Benchmark for beta-CsBiS2 (P21/c)

Band gap
- lab: 1.43 eV (β, CsSbS2 type)
- calculated, HSE06 with spin-orbit coupling: 2.10 eV
- calculated, r2SCAN: 1.94 eV
- calculated, HSEsol: 2.32 eV
- calculated, G0W0 with spin-orbit coupling: 2.55 eV
- calculated, DD-RSH-CAM with spin-orbit coupling: 2.68 eV
- calculated, r2SCAN+rVV10: 1.93 eV
- calculated, HSE06: 2.34 eV
- calculated, r2SCAN+SOC: 1.73 eV
- calculated, PBEsol+D3(BJ): 1.47 eV
- calculated, SCAN+rVV10: 1.80 eV
- calculated, HSE12s: 2.35 eV
- calculated, DD-r2SCANH with spin-orbit coupling: 2.62 eV
- calculated, PBEsol: 1.47 eV